First-principles data

DFT (PBEsol) run on PbNbF6 (#225) finished: bulk modulus K = 52 GPa
r2SCAN meta-GGA run on BaPd6Sb4 (#187), bismuth-for-antimony substitution (9-fold site), 1 in 12 finished: energy of substitution = 0.6 eV
HSE06 hybrid DFT run on BaLaAgS3 (#63), chlorine-for-sulfur substitution (5-fold site), 1 in 18 finished: computed largest gap near EF = 2.549 eV, computed energy of the lowest unoccupied state relative to the highest occupied state = 0.000 eV
HSE06 hybrid DFT run on MgCd5ZnTe7 (#160), sulfur-for-tellurium substitution (site 5 of 7), 1 in 21 finished: computed largest gap near EF = 1.587 eV, computed energy of the lowest unoccupied state relative to the highest occupied state = 1.587 eV
TM run on B2 CoAl, cadmium-for-cobalt substitution, 1 in 16 finished: density of states N(E) averaged over approximately EF ± 0.4 eV = 0.430 states/eV per atom, spin polarization near the Fermi level = 36.10 %, total magnetization of the cell = 3.89 μ_B, largest single-site spin moment (m_max) = 0.381 μ_B
optB88-vdW run on Hf5ZrC3N3 (Amm2), neutral Zr-on-Hf antisite (next to 4 C and 2 N), 24-atom cell finished: density of states N(E) averaged over approximately EF ± 0.4 eV = 0.222 states/eV per atom
DFT (PBEsol) run on La4BBrCl4 (010) surface (#12), 8.2 Å film finished: density of states N(E) averaged over approximately EF ± 0.2 eV = 0.599 states/eV per atom
optB88-vdW run on Hf4NiGe4 (#12), tungsten-for-hafnium substitution (14-fold site), 1 in 12 (remark: doubtful: it includes the strain energy of another functional's geometry) finished: energy of substitution = 2.5 eV
r2SCAN meta-GGA run on FeIr2Ni (100) surface (#119), 5.5 Å film (remark: doubtful: it includes the strain energy of another functional's geometry) finished: surface energy γ = 2.7 J m⁻²
r2SCAN meta-GGA run on WPd5Cu4 (#123), neutral tungsten antisite on the copper site (site 1 of 2), 40-atom cell, from the pure elements finished: formation energy E_f = 0.9 eV
HSE06 hybrid DFT run on Ni6Zn2C (#225) finished: density of states N(E) averaged over approximately EF ± 0.4 eV = 0.153 states/eV per atom
rev-vdW-DF2 run on NbSn2PtTe4Se4 (#10) finished: density of states N(E) averaged over approximately EF ± 0.4 eV = 0.566 states/eV per atom
MACE-MPA-0 (machine-learned potential) run on TbPdIn (P-62m), (10-10) surface, 6.6 Å film finished: surface energy γ = 1.1 J m⁻²
r2SCAN meta-GGA run on GaAl2N2As (#1), neutral aluminum vacancy defect (next to 1 N), 24-atom cell finished: density of states N(E) averaged over approximately EF ± 0.4 eV = 0.169 states/eV per atom
r2SCAN meta-GGA run on Sc3Ru2Co (#123) finished: density of states N(E) averaged over approximately EF ± 0.2 eV = 0.560 states/eV per atom
PET-OMAD-S (machine-learned potential) run on Mg2Al3InTe8 (#6) finished: bulk modulus K = 28 GPa
r2SCAN+D3(BJ)-ATM run on Al3BP3As (Pmm2), Sn substituting for P (next to 2 Al and 2 B), 1 in 12 (remark: doubtful: it includes the strain energy of another functional's geometry) finished: energy of substitution = 2.1 eV
HSE06 hybrid DFT run on Pd4MgAl3 (#229) (remark: doubtful: it includes the strain energy of another functional's geometry) finished: mixing enthalpy with respect to Pm-3m PdAl and Pm-3m PdMg = -14.43 meV atom⁻¹
r2SCAN meta-GGA run on CaScAu4Al2 (#166) finished: cell parameter a = 4.527 Å, lattice parameter c = 25.92 Å
r2SCAN+SOC run on Y2HfN3 (#164) (remark: doubtful: it includes the strain energy of another functional's geometry) finished: ΔHf = -2.0 eV/atom
r2SCAN+SOC run on Pd5CuSn2 (#55) finished: density of states N(E) averaged over approximately EF ± 0.4 eV = 0.355 states/eV per atom
HISS run on KGeF3, (100) slab, about 14 Å thick (on the ordered crystal's own axes), with Cs for the outermost K finished: computed band gap = 4.9 eV
DFT (PBEsol) run on MgZn2Te3 (I-4m2) finished: computed smallest direct gap = 1.453 eV
r2SCAN+SOC run on Au6Ag5Ge (001) surface (#71), 6.1 Å film finished: density of states N(E) averaged over approximately EF ± 0.2 eV = 0.299 states/eV per atom
PET-OMAD-S (machine-learned potential) run on HfTi2MoN4 (P-3m1) finished: lowest Γ-point phonon frequency excluding acoustic modes (imaginary reported as negative) = 91.83 1/cm
revTPSS run on La2STe2 (#36) finished: computed smallest direct gap = 1.290 eV
HSE06 hybrid DFT run on Ag2O3 (#43), indium-for-silver substitution, 8.33% In finished: computed largest gap near EF = 1.761 eV, computed energy of the lowest unoccupied state relative to the highest occupied state = 1.761 eV
r2SCAN+D3(BJ) run on LaGa2Ge2 (#164) finished: density of states N(E) averaged over approximately EF ± 0.4 eV = 0.307 states/eV per atom
MS-B86bl run on WSn3S4Se4 (#160), neutral tin vacancy defect, 48-atom cell, from the pure elements (remark: doubtful: it includes the strain energy of another functional's geometry) finished: formation energy E_f = 2.1 eV
r2SCAN+rVV10 run on NiAs-type BaO (P63/mmc), (11-20) surface, 11.2 Å film finished: electron affinity (EA) = 0.7 eV; vs experimental value: BaO (Fm-3m): electron affinity 0.6 eV (approximate, oxide cathode, photoemission and absorption thresholds)
DFT (PBEsol) run on TaPtZn2 (#99) (remark: without LO-TO splitting) finished: top zone-centre optical mode = 209 1/cm
r2SCAN meta-GGA run on MgCdHgTe3 (Cm) finished: harmonic average of the effective mass of holes over crystal directions = 0.256 m₀